Simulation summary

Task: estimate the r2SCAN+rVV10 result for LiNbI2Cl6 [P2/m, No. 10].
Answer: ΔHf -1.31 eV per atom

Task: estimate the r2SCAN+rVV10 result for Lu2SnTe4 [Fd-3m].
Answer: ΔHf -1.08 eV per atom